Simulation summary

We ran r²SCAN+rVV10 with HSE06 band edges on a KNdTe2(0001) (R-3m)/Si(100) (Fd-3m) heterostructure, coincidence cell 3 (remark: 4f levels left out) and found that its VBO (KNdTe2 − Si) is -0.418 eV and its CBO (KNdTe2 − Si) is 0.0551 eV.

When a CaNb2O4(100) (Pbcm)/Ge(100) (Fd-3m) heterostructure is calculated with r²SCAN+rVV10 with HSE06 band edges, the VBO (CaNb2O4 − Ge) is -0.444 eV and the CBO (CaNb2O4 − Ge) is 0.977 eV.

We ran r²SCAN+rVV10 with HSE06 band edges on a Cu2WS4(001) (I-42m)/GaAs(100) (F-43m) heterostructure and found that its VBO (Cu2WS4 − GaAs) is -1.81 eV and its CBO (Cu2WS4 − GaAs) is -0.814 eV.

We ran r²SCAN+rVV10 with HSE06 band edges on a RbF(100) (Fm-3m)/Sc2O3(110) (Ia-3) heterostructure and found that its VBO (RbF − Sc2O3) is -3.01 eV and its CBO (RbF − Sc2O3) is -0.949 eV.

When F-43m AlSb(110) on Pm-3m Ca3SnO(110) is calculated with r²SCAN+rVV10 with HSE06 band edges, the VBO (AlSb − Ca3SnO) is -0.677 eV and the CBO (AlSb − Ca3SnO) is 0.637 eV.

When an AgAuF4(110) (I4/mcm)/KH(110) (Fm-3m) heterostructure, coincidence cell 2 is calculated with r²SCAN+rVV10 with HSE06 band edges, the VBO (AgAuF4 − KH) is -1.43 eV and the CBO (AgAuF4 − KH) is -3.64 eV.

We ran r²SCAN+rVV10 with HSE06 band edges on a RbO(001) (Immm)/CuGaS2(110) (I-42d) heterostructure, coincidence cell 2 and found that its VBO (RbO − CuGaS2) is 1.12 eV and its CBO (RbO − CuGaS2) is 2.43 eV.

When a Sr3Ti2O7(001) (I4/mmm)/Ge(100) (Fd-3m) heterostructure is calculated with r²SCAN+rVV10 with HSE06 band edges, the VBO (Sr3Ti2O7 − Ge) is -3.55 eV and the CBO (Sr3Ti2O7 − Ge) is -0.773 eV.

When a Ba3P4(010) (Fdd2)/GaAs(110) (F-43m) heterostructure is calculated with r²SCAN+rVV10 with HSE06 band edges, the VBO (Ba3P4 − GaAs) is 0.386 eV and the CBO (Ba3P4 − GaAs) is 0.151 eV.

When a LaOCl(001) (P4/nmm)/WSe2(0001) (P6_3/mmc) heterostructure is calculated with r²SCAN+rVV10 with HSE06 band edges, the VBO (LaOCl − WSe2) is -2.93 eV and the CBO (LaOCl − WSe2) is 1.26 eV.

When a BaO(100) (Fm-3m)/La2O3(0001) (P-3m1) heterostructure is calculated with r²SCAN+rVV10 with HSE06 band edges, the VBO (BaO − La2O3) is 0.675 eV and the CBO (BaO − La2O3) is -1.37 eV.

When a LiAlGe(110) (F-43m)/CuInSe2(110) (I-42d) heterostructure is calculated with r²SCAN+rVV10 with HSE06 band edges, the VBO (LiAlGe − CuInSe2) is 1.17 eV and the CBO (LiAlGe − CuInSe2) is 0.749 eV.